At the r2SCAN level, the (110) facet of cubic potassium borohydride (space group F-43m) (9.5 Å thick film) shows a computed smallest direct gap of 6.098 eV.
Experimentally, bulk Si (diamond, Fd-3m) has a smallest direct gap of 3.4 eV (approximate). According to AM05, the (111) facet of silicon (Si) (12.6 Å slab, dangling bonds saturated with H) has a computed smallest direct gap of 1.298 eV.